DFT results

Formula  System  Theory  Remark  Ec − ε(+1/-1) [eV]
substitutional N at the O site in low-density amorphous InGaZnO4 (ρ = 5.24 g/cm³)  site: O, original bond lengths: O–Zn 1.99 and 2.00 Å, O–In 2.05 and 2.16 Å  r2SCAN  a learned potential made the glass; not checked against measurements, and a related check on crystals missed; the RPA puts such levels lower in energy; one site in one model  0.73